DFT results

Q: What does r2SCAN+rVV10 give for cubic Br6 Cs2 K1 Yb1 in Fm-3m, no. 225?
A: The net magnetization is 0.0 μB/atom.

Task: estimate the r2SCAN+rVV10 result for orthorhombic La1 Mn1 Rb1 S3 in Cmcm, no. 63.
Answer: net magnetization 0.0 μB/atom

Task: estimate the r²SCAN result for hexagonal Au1 Ge3 La5 in P-62m, no. 189.
Answer: electron occupation of the 4s subshell per germanium atom 1.4, Ge 4s-band center vs. E<sub>F</sub> (occupied states) -7.81 eV, electron occupation of the 4p subshell per germanium atom 3.0 and Ge 4p-band center vs. E<sub>F</sub> (occupied states) -1.58 eV

Q: What does r2SCAN+rVV10 give for Tl2ScPaTe4 in P2/m?
A: The average Bader charge of Tl is 0.48 e, the average Bader charge of Sc is 1.64 e, the average Bader charge of Pa is 1.72 e and the average Bader charge of Te is -1.08 e.

Task: estimate the r2SCAN+rVV10 result for triclinic C<sub>12</sub>H<sub>9</sub>Cl<sub>3</sub>INO in P-1, no. 2.
Answer: nearest-neighbour C–I distance 2.10 Å

Q: What does r2SCAN+rVV10 shifted to the HSE06 gap give for monoclinic C<sub>12</sub>H<sub>14</sub>N<sub>6</sub>O in Cc, no. 9?
A: The n(0) is 1.68, the ion-clamped dielectric constant is 2.82, the RI at 589 nm is 1.71, the double refraction at long wavelengths is 0.017, the refractive-index anisotropy at 589 nm is 0.019 and the V<sub>d</sub> is 37.

Q: What does r2SCAN + spin-orbit coupling give for triclinic B1 H1 K1 O9 P2 Sc1 in P-1, no. 2?
A: The valence-band spin-splitting energy is 0.00 meV, the k-linear spin-splitting coefficient of the valence band is 0.00 eV Å, the spin splitting of the conduction band is 0.00 meV and the spin-splitting coefficient α for conduction electrons is 0.00 eV Å.

Task: estimate the r²SCAN result for CeScSi-type GdTiGe.
Answer: C<sub>abs</sub>/V of a small sphere in water (400–700 nm) 15 μm²/μm³ and C<sub>abs</sub>/V of a small sphere in water (700–1350 nm) 5.2 μm²/μm³

Q: What does r²SCAN give for orthorhombic Cu5 Ga1 Pt6 in Immm, no. 71?
A: The unscreened plasma frequency is 6.07 eV, the RMS Fermi velocity is 6.89 ×10⁵ m/s, the ρλ is 9.80 ×10⁻¹⁶ Ω m², the minimum unscreened plasma frequency is 5.80 eV, the Drude plasma energy (maximum over directions) is 6.27 eV and the ρλ along the most favorable axis is 9.15 ×10⁻¹⁶ Ω m².

Task: estimate the r²SCAN result for Al4TiO8 in C2/m.
Answer: ΔE<sub>hull</sub> 21 meV/atom, cohesive energy (E<sub>coh</sub>) 6.50 eV per atom and calculated density 3.57 g/cm^3

Task: estimate the r²SCAN result for monoclinic Co1 S1 Sn1 in P2<sub>1</sub>/c, no. 14.
Answer: B<sub>0</sub> 119 GPa

Q: What does r2SCAN shifted to the HSE06 gap give for AgMgUS4 in Imma?
A: The n(0) is 2.58, the ion-clamped dielectric constant is 6.65, the RI at 589 nm is 2.88, the double refraction at long wavelengths is 0.198, the refractive-index anisotropy at 589 nm is 0.217 and the absorption threshold for vertical transitions at α = 1 μm⁻¹ is 1.89 eV.

Task: estimate the r2SCAN+rVV10 result for C11H7ClN4O in P-1.
Answer: shear modulus G 5.1 GPa, tensile modulus 13.6 GPa, Poisson's ratio ν 0.35, calculated density 1.63 g/cm^3, K 13.4 GPa and universal anisotropy index A^U 7.9

Q: What does r²SCAN give for tetragonal B2 Ge1 Ir5 Mg2 in P4/mbm, no. 127?
A: The electron occupation of the 2p subshell per boron atom is 2.6 and the B 2p-band center vs. E<sub>F</sub> (occupied states) is -5.64 eV.

Q: What does r²SCAN give for monoclinic Cu2 In1 S1 Se2 in Cc, no. 9?
A: The size of the S NMR quadrupolar coupling C<sub>Q</sub> is 8.05 MHz and the maximum sulfur nuclear quadrupole resonance (NQR) frequency is 4.03 MHz.

Task: estimate the r²SCAN result for tetragonal Ni8 Rh1 in I4/mmm, no. 139.
Answer: mean Bader atomic volume of nickel 10.6 Å³ and mean Bader atomic volume of rhodium 14.1 Å³